Calculated properties

DFT-PBEsol predicts that rhombohedral ordered In0.2Ga0.8As0.4Sb0.6 (R3m) has a bulk elastic modulus of 55 GPa. HSE06+D3(BJ) predicts that triclinic ordered NbOI0.5Br1.5 (P1) has a bulk elastic modulus of 37 GPa. PET-OMAD-S (machine-learned potential) gives Hf2Ti3NbN6 (P-6m2) a bulk elastic modulus of 257 GPa. DFT-PBEsol gives tetragonal NaCa2PO (P4/mmm) a bulk elastic modulus of 66 GPa. DFT (r2SCAN) predicts that Gd3RbTl2S6 (C2/m) has a bulk elastic modulus of 47 GPa. DFT (r2SCAN) gives cubic magnesium platinum gold antimonide Mg4Pt3AuSb4 (P-43m) a bulk elastic modulus of 96 GPa. SevenNet-l3i5 (machine-learned potential) gives cubic TiV4W intermetallic (F-43m) a bulk elastic modulus of 184 GPa. PET-OMat-S (machine-learned potential) gives orthorhombic ordered SrSe0.25Te0.75 (Cmmm) a bulk elastic modulus of 34 GPa. PET-OMAD-S (machine-learned potential) gives monoclinic Tl3InP2As2 (C2) a bulk elastic modulus of 51 GPa. PET-OMat-S (machine-learned potential) predicts that rhombohedral Mg3Cu3In intermetallic (R-3m) has a bulk elastic modulus of 60 GPa. DFT-PBEsol gives tetragonal TaZn6Al intermetallic (P4/mmm) a bulk elastic modulus of 112 GPa. SevenNet-0 (machine-learned potential) predicts that trigonal calcium lanthanum gold arsenide CaLaAu2As2 (P-3m1) has a bulk elastic modulus of 70 GPa. DFT-PBEsol gives orthorhombic AlB2P2As (Imm2) a bulk elastic modulus of 122 GPa. MACE-MPA-0 (machine-learned potential) gives orthorhombic PtTiGeSi (Pmn21) a bulk elastic modulus of 135 GPa. DFT-PBEsol predicts that trigonal ordered Ga0.5Al0.5As0.5Sb0.5 (P3m1) has a bulk elastic modulus of 59 GPa. DFT (LDA) predicts that triclinic ordered Ba0.5Sr0.5PbBr4 (P-1) has a bulk elastic modulus of 22 GPa.